Formula	System	Method	Remark	ΔH_298 with respect to the isolated reactants [kJ/mol]
post-reaction complex of the abstraction Pt(CH3)2(CO)2 + O → Pt(CH2)(CH3)(CO)2 + OH in the gas phase	in the S = 1 spin state	r²SCAN-D4//ωB97X-D3(BJ)	not checked against measurements	-96.5
encounter complex in the gas-phase protolytic reaction of Ta(CH3)3Cl2 with N2H4 yielding Ta(NH2NH)(CH3)2Cl2 and CH4	in the singlet electronic state	PBE0-D3(BJ)//ωB97X-D3(BJ)	not checked against measurements	-54.3
reactant complex of the gas-phase oxidative addition Pt(CH3)2(cod) + HBr → PtH(CH3)2(cod)Br	singlet; cod: 1,5-cyclooctadiene	PW6B95-D3(BJ)//ωB97X-D3(BJ)	not checked against measurements	-29.8
the reactant complex of the gas-phase oxidative addition Rh(CH2CHCH2)(CO) + CH3OH → RhH(CH2CHCH2)(CH3O)(CO)	singlet	PBE0-D3(BJ)//ωB97X-D3(BJ)	not checked against measurements	-72.6
intermediate of the gas-phase reaction Hf(CH3O)3Cp + Si(OH)3(Si(OH)3) → Hf(Si(OH)3)(CH3O)2Cp + Si(OH)3(OCH3)	singlet, whose only reacting bonds are the old Hf-O and the new Si-O; second reactant: a molecular model of an oxygen vacancy, which is an Si-Si bond; surface modeled: silica	PW6B95-D3(BJ)//ωB97X-D3(BJ)	not checked against measurements	-41.0
the reactant complex of the gas-phase protolysis RuCl4 + HCOOH → Ru(HCOO)Cl3 + HCl	singlet	r²SCAN-D4//ωB97X-D3(BJ)	not checked against measurements; a ground state's spin is unsure	-55.1
reactant complex of the gas-phase abstraction Cu(Me-amd) + O → Cu(CH3NC(CH2)NCH3) + OH	triplet; Me-amd: N,N'-dimethylacetamidinate	ωB97M-V//ωB97X-D3(BJ)	not checked against measurements	-248.4
reactant complex of the gas-phase abstraction Rh(EtCp)(cod) + OH → Rh(cyclo[C(CHCH3)CHCHCHCH])(cod) + H2O	doublet; cod: 1,5-cyclooctadiene	r²SCAN-D4//ωB97X-D3(BJ)	not checked against measurements	-81.2
product complex of the gas-phase protolysis Ta((CH3)3CN)(N(CH3)2)3 + (CH3)3CNH2 → Ta((CH3)3CNH)((CH3)3CN)(N(CH3)2)2 + HN(CH3)2	in the singlet electronic state	r²SCAN-D4//ωB97X-D3(BJ)	not checked against measurements	-32.9
pre-reaction complex of the gas-phase abstraction Sb(N(CH3)2)3 + NH2 → Sb(CH3NCH2)(N(CH3)2)2 + NH3	calculated as a doublet	r²SCAN-D4//ωB97X-D3(BJ)	not checked against measurements	-78.9
reactant complex of the gas-phase ligand exchange SnCl2 + Si(CH3)3(N(CH3)2) → Sn(N(CH3)2)Cl + SiCl(CH3)3	in the singlet electronic state	PBE0-D3(BJ)//ωB97X-D3(BJ)	not checked against measurements	-96.7
reactant complex of the gas-phase silylation Ni(tmeda)Cl2 + SiHCl3 → Ni(SiCl3)(tmeda)Cl + HCl	triplet; tmeda: tetramethylethylenediamine	ωB97M-V//ωB97X-D3(BJ)	not checked against measurements	-24.7